CH2CC adsorbed on Si-terminated MnP-type RhSi(011) (axes b < a < c) was studied in rev-vdW-DF2, where its net Bader charge on the adsorbate equals -1.66 e, its work function change on adsorption (one adsorbate per 1.58 nm²) equals -0.14 eV and its highest harmonic wavenumber of the adsorbate equals 3130 cm-1. Within HSE06 on r2SCAN geometries, an O atom (bonded to 2 In, 1 Ga and 1 Zn; 3.01 Å from the defect) at interstitial H (charge -1; as H on metal; nearest metals In at 1.7 Å, Ga at 2.4 Å, In at 2.6 Å, In at 3.1 Å and In at 3.2 Å) in InGaZnO4 (amorphous) (remark: such values missed their lab check; a learned potential made the glass; usually not the lowest form at this charge) is found to have a quadrupole coupling C_Q of ¹⁷O of 2.47 MHz. An F atom (bonded to Zr of the surface; F-surface Zr 2.20 Å) of reacted NF3 (split into NO (with O from the slab, with no bond to the surface) and 3 × F (on Zr)) on hydroxylated monoclinic ZrO2(-111), with 4.5 bridging OH per nm² (coverage 0.75 per nm²) was studied in r2SCAN ΔSCF on r2SCAN+rVV10 geometries (remark: not checked against measurements; other products may be lower; less sure, as electrons probably drifted into a level that the hole pulls down), where its core-level F 1s binding-energy shift (relative to F bonded to N in gaseous NF3) equals -6.04 eV and its final-state (screening) part of the F 1s shift (relative to F bonded to N in gaseous NF3) equals -2.82 eV. An O atom (bonded to 1 In, 1 Ga and 2 Zn; 2.96 Å from the defect) at an O vacancy holding two H (charge +2; as one H on metal and a hydroxyl; the missing O was bonded to 2 Ga and 1 Zn; nearest metals Ga at 1.7 Å, Zn at 1.9 Å, Ga at 2.5 Å, Ga at 3.1 Å and In at 3.5 Å) in a-In–Ga–Zn–O with cation ratio In:Ga:Zn = 1:3:2 was studied in DFT-r2SCAN (remark: not checked against measurements; a learned potential made the glass; without the cell's charged background, about 0.2 eV higher per unit of positive charge; with the core hole its sign may differ), where its initial-state O 1s binding-energy shift (relative to its element's mean in the defect-free film) equals 0.58 eV and its initial-state O 1s binding-energy shift (relative to the same atom without the defect) equals -0.02 eV. Within r2SCAN+rVV10, wz-GaN with Si and compensating vacancies on 12.5% and 4.17% of the cation lattice sites, respectively (unstressed single-domain crystal, disorder represented by a single Ga40Si6N48 quasirandom cell) is found to have a clamped-ion piezoelectric constant e33 of -0.79 C/m², an internal-strain part of the piezoelectric constant e33 of 1.61 C/m² and a clamped-ion elastic constant C33 of 481 GPa. Within PBEsol (partly with r2SCAN force constants) + T-matrix and Boltzmann transport, the Ni_B defect in cubic boron arsenide (F-43m) (q = -1, 2S = 2, no scattering by free electrons or holes) (remark: the same calculation in r2SCAN missed its lab check on dopants that give free carriers; leaves out scattering by the defect's spin or reorientation; from a small supercell, whose images affect the defect strongly; sensitive to a small gap between the defect's levels) is found to have a threshold defect concentration (lowering the lattice thermal conductivity at 300 K by 10%) of 4.5e+17 cm⁻³ and a threshold defect concentration (lowering the lattice thermal conductivity at 300 K by 50%) of 4.8e+18 cm⁻³. Within rev-vdW-DF2, SiCl3CH2CHCH2_ad → SiCl2CH2CHCH2_ad + Cl_ad on IrSi (011) (Si-terminated, axes b < a < c) (remark: not checked against measurements) is found to have a reaction energy (each species adsorbed separately) of -1.56 eV. Within RPBE//r2SCAN+rVV10, the etch step (*O)3SiF + FNO(g) → (*O)2SiF2 + *ONO (FNO breaking the Si-O back bond) on α-cristobalite SiO2(101) with 4.9 F per nm² (1.63 nm² cell) (remark: r2SCAN+rVV10 missed its lab check on barriers; a lower path may exist) is found to have an activation barrier (from the adsorbed state) of 1.04 eV, a transition-state energy (relative to the separated reactants) of 1.12 eV, a reverse barrier of 0.03 eV and an overall barrier (largest rise from any state to a later one) of 1.12 eV. Within PBEsol + Boltzmann transport, Li2RhAl (F-43m) (remark: the same calculation in r2SCAN missed its lab check) is found to have an electron mean free path at 295 K, as ρλ over the phonon-limited resistivity of 13.5 nm and a current-weighted electron mean free path at 295 K of 14.0 nm. Within r2SCAN+rVV10, a free-standing (001) film of 6 cation layers cut from polar orthorhombic (Pca21) Hf0.5Zr0.5O2 (polar axis c, Hf and Zr in alternate planes, 1×2 cell, with 3 × (F⁻ added on the positive face and O replaced by F on the negative face) per 53 Å² cell) (remark: not checked against measurements; it may have no barrier to the lower form; only metastable) is found to have a vacuum level at the polarization's positive face minus that at its negative face of -0.15 eV. Within optB88-vdW//rev-vdW-DF2, the reaction SiClN(CH3)2* → SiN(CH3)2* + Cl* on Si-terminated ZrSi2(021) (axes c < a < b) (remark: the same calculation in rev-vdW-DF2 missed its lab check; the barrier may be too low, as DFT didn't follow the whole path) is found to have an activation barrier from the adsorbed reactant of 0.19 eV. the gas-phase electron-impact dissociative ionization MoH(CO)3 + e⁻ → H⁺ + Mo(CO)3 + 2e⁻ was studied in ωB97M-V//ωB97X-D3(BJ) (remark: not checked against measurements), where its thermochemical threshold energy at 0 K equals 15.31 eV. Within PBEsol on rescaled r2SCAN geometries, B bound to the Ta vacancy in tantalum nitride (TaN) (P-6m2) (2 N around B, vacancy creation plus B insertion, α-boron and elemental Ta reservoirs) (remark: not checked against measurements) is found to have a solution energy (without zero-point energy) of 5.05 eV. A free-standing [100] NW (diameter 1.68 nm) of iridium (Ir) (Fm-3m) (60-atom repeat unit, axial transport at 300 K) was studied in PBEsol on rescaled r2SCAN geometries (remark: not checked against measurements; the k-mesh may miscount a channel), where its ballistic conductance (Fermi level shifted by -0.2 eV) equals 26.6 G₀, its ballistic conductance (Fermi level shifted by -0.1 eV) equals 31.4 G₀, its ballistic conductance (Fermi level shifted by +0.1 eV) equals 26.8 G₀ and its ballistic conductance (Fermi level shifted by +0.2 eV) equals 32.3 G₀. Within transition-state theory on rev-vdW-DF2//r2SCAN+rVV10, the reaction Hf(OtBu)4 → Hf(OtBu)3* + OtBu* (Hf(OtBu)4 = tetrakis(tert-butoxo)hafnium) at a full inhibitor layer of ethanol (bound by EtOH → C2H5O* + ½ H2; 4.7 per nm²), less one molecule per cell, on clean (111) surface of copper (cell footprint 1.48 nm², gas pressure set to 10 Pa) (remark: not checked against measurements; includes a rearrangement of the surface; the inhibitors move aside, over an unknown barrier; with estimated vibrations) is found to have a log10 of the rate constant of the reaction from the adsorbed state in s⁻¹ (250 °C) of -2.1. The Sb_In defect in InAl7N8 (Cm) (chemically ordered alloy) was studied in DD-RSH-CAM, where its distance from the Sb atom to its nearest neighbour, N (charge +2) equals 1.96 Å, its displacement of the Sb atom from the lattice site (charge +2) equals 0.02 Å, its distance from the Sb atom to its nearest neighbour, N (charge +1) equals 2.02 Å, its displacement of the Sb atom from the lattice site (charge +1) equals 0.10 Å, its distance from the Sb atom to its nearest neighbour, N (charge 0) equals 2.04 Å and its displacement of the Sb atom from the lattice site (charge 0) equals 0.05 Å. Within HSE06-D3//r2SCAN+rVV10, HI adsorbed on β-Si3N4(0001) with 6.0 NH2 and 6.0 NH per nm² (coverage 0.67 per nm², reacted: split into I (unbound) and H (on N), 1 I-H bond opened) (remark: not checked against measurements; other products may be lower) is found to have a reactive adsorption energy from the gas (negative if exothermic) of -1.44 eV. wurtzite MgSe, 180° domain wall, (31-40) wall plane (IDB* inversion domain boundary, kinks every 3½ unit cells, wall step by motion of these kinks, biaxial strain of +3% normal to the c axis) was studied in r2SCAN+rVV10 (remark: not checked against measurements; small changes of the gap are unreliable), where its calculated band gap (of a single domain, on the supercell's k-mesh) equals 2.96 eV, its calculated band gap (with the walls, on the supercell's k-mesh) equals 2.93 eV, its valence band edge relative to a single domain's equals 0.04 eV and its conduction band edge relative to a single domain's equals 0.00 eV. Within PBEsol ΔSCF on r2SCAN geometries, the Al_Ga–F_i center in wurtzite gallium nitride (charge +1, atom: F with 1 N at 1.54 Å and 1 Al at 1.79 Å, part of the defect) (remark: such values missed their lab check, which had only other elements; less sure, as charge may have moved towards the hole) is found to have a core-level F 1s binding-energy shift (relative to F on N's site at charge +2) of 0.09 eV. Within r2SCAN+rVV10, the RuO2/o-HfO2/RuO2 stack in short circuit ((001)-oriented Pca2_1 film, O-terminated (100) electrodes) (8 cation planes thick, rutile RuO2 strained to fit the film, abrupt single-domain model, polarization counted from cubic fluorite, at the interface that the polarization points toward) (remark: not checked against measurements; an electrode reconstructed; the film reconstructed here) is found to have a distance from the film's outermost cations to the electrode's first plane of 1.43 Å, a buckling of the electrode's first plane of 0.73 Å, a Bader charge of the nearer half of the electrode of -2.26 e/nm², a mean Bader charge of the film's outermost O of -1.14 e and a greatest height of the film's O beyond its outermost cations of 1.36 Å. Within HSE06 (partly with r2SCAN force constants) + T-matrix and Boltzmann transport, Na on Ga's site in beta-Ga2O3 (C2/m) (octahedral Ga site, charge -2, no free-carrier scattering, 1e20 defects/cm³) (remark: the same calculation in r2SCAN missed its lab check on dopants that give free carriers; the defect's scattering is probably a little low) is found to have a mean phonon-defect scattering rate (1.5 THz) of 1.3 ns⁻¹, a mean phonon-defect scattering rate (2 THz) of 4.7 ns⁻¹, a mean phonon-defect scattering rate (3 THz) of 23 ns⁻¹, a mean phonon-defect scattering rate (4 THz) of 58 ns⁻¹ and a mean phonon-defect scattering rate (6 THz) of 91 ns⁻¹. Within HSE06 + transition-state theory with r2SCAN prefactors, V_O defect in amorphous In-Ga-Zn oxide, In/Ga/Zn = 1/4/1 (simulation cell of 174 atoms, sample ID 6) (remark: a learned potential made the glass; not checked against measurements; the highest saddle's energy is only estimated) is found to have a log10 of the defect's diffusivity in cm²/s (at 100 °C, Fermi level at the conduction band minimum, with trapping at charge 0) of -31.1, a log10 of the defect's diffusivity in cm²/s (at 200 °C, Fermi level at the conduction band minimum, with trapping at charge 0) of -24.8, a log10 of the defect's diffusivity in cm²/s (at 300 °C, Fermi level at the conduction band minimum, with trapping at charge 0) of -20.7 and a log10 of the defect's diffusivity in cm²/s (at 400 °C, Fermi level at the conduction band minimum, with trapping at charge 0) of -17.7. The Gd_C defect in 3C-silicon carbide (F-43m) (Gd relaxes away from the ideal site, net defect charge +3, phonon scattering by carriers not included) was studied in r2SCAN + T-matrix and Boltzmann transport (remark: this method missed its lab check on dopants that give free carriers; the defect's scattering is probably a little low; may not be converged in the phonon mesh), where its lattice thermal conductivity at 300 K (1e17 defects/cm³) equals 500 W/(m K), its lattice thermal conductivity at 300 K (1e18 defects/cm³) equals 467 W/(m K), its lattice thermal conductivity at 300 K (1e19 defects/cm³) equals 326 W/(m K) and its lattice thermal conductivity at 300 K (1e20 defects/cm³) equals 123 W/(m K). an added Ge atom in a-SiO2 (charge state +3, EF at midgap, averaged over the lowest-energy site of each cell) was studied in PBEsol on r2SCAN geometries (remark: not checked against measurements; a learned potential made the glass; charge or spin leaves the guest in some cells), where its solution energy (against bulk Ge) equals 7.94 eV and its solution energy (against a free Ge atom) equals 3.79 eV. the Ge_Si defect 0.3 Å beneath the Ni/Si-terminated (111) surface of NiSi (lattice parameters b < a < c) was studied in rev-vdW-DF2 (remark: this method missed its lab check on pure metals), where its substitution energy (Ge taken from solid Ge, Si returned to solid Si) equals -0.07 eV and its segregation energy (from the like site 4.9 Å deep, negative if this site is favored) equals -0.53 eV. A neutral P atom on Si's site in Si(001) surface with a 2×1 surface unit cell and Cl termination (2.36 nm² surface cell) was studied in HSE06-D3(BJ)//r2SCAN+rVV10 (remark: r2SCAN+rVV10 missed its lab check; its electronic state is in doubt), where its segregation energy from the ninth atomic layer to the sixth atomic layer (negative if favourable) equals 0.01 eV and its segregation energy from the ninth atomic layer to the top atomic layer, with that site's Cl gone to the gas as ½ Cl2 (negative if favourable) equals 0.97 eV. the gas-phase dissociative ionization e⁻ + V(NMe2)3 → V(NMe2)2 + NMe2⁺ + 2 e⁻ was studied in ωB97M-V//ωB97X-D3(BJ) (remark: not checked against measurements; a ground state's spin is unsure; the ion is taken intact, though it has a lower isomer), where its thermochemical threshold energy at 0 K equals 11.86 eV. Within harmonic transition-state theory on optB88-vdW//rev-vdW-DF2, the reaction CH2C(C)CH* → CH2CC* + CH* on Ru/Si-terminated CsCl-type RuSi(110) (remark: the same calculation in rev-vdW-DF2 missed its lab check on barriers) is found to have a log10 of the forward rate constant in s⁻¹ (200 °C) of 5.6, a log10 of the forward rate constant in s⁻¹ (300 °C) of 7.1, a log10 of the forward rate constant in s⁻¹ (400 °C) of 8.2 and a log10 of the backward rate constant in s⁻¹ (300 °C, per site at unit coverages) of 6.4. Within LAK on r2SCAN geometries, an O atom (bonded to 1 In, 1 Ga and 2 Zn at 1.89 to 2.52 Å) in a-In–Ga–Zn–O with cation ratio In:Ga:Zn = 2:1:3 (sample 1, generated by quenching, no defect introduced) (remark: such values missed their lab check; a learned potential made the glass; the sign means little, as η is near 1) is found to have a quadrupole coupling C_Q of ¹⁷O of 3.31 MHz. Within ωB97M-V//ωB97X-D3(BJ), the encounter complex for gas-phase formation of Ti(N(CH3)2)Br3 and SiH3Br from TiBr4 and SiH3N(CH3)2 by ligand exchange (multiplicity = 1) (remark: not checked against measurements) is found to have an enthalpy at 298 K relative to the separated reactants of -39.1 kJ/mol. aluminum and tantalum co-doped HfO2, monoclinic P21/c polymorph, 6.25% and 6.25% of cation sites respectively (stress-free, Hf28Al2Ta2O64 SQS supercell, one configuration) was studied in HSE06 on r2SCAN+rVV10 geometries (remark: not checked against measurements), where its calculated band gap (counting any defect levels) equals 5.22 eV. Within PBEsol ΔSCF on r2SCAN+rVV10 geometries, a C atom (in C8H8O2Ru; bonded to O and Ru, and to 3 W of the surface; one of 2 alike) of reacted tricarbonyl(1,3-cyclohexadiene)ruthenium (split into C8H8O2Ru (on W) and CO (on W)) on pristine tungsten (110) substrate (surface coverage 0.88 nm⁻²) (remark: its lab check passed, but had no case like this; other products may be lower) is found to have a core-level C 1s binding energy (from the Fermi level, calibrated to one measured line) of 284.80 eV.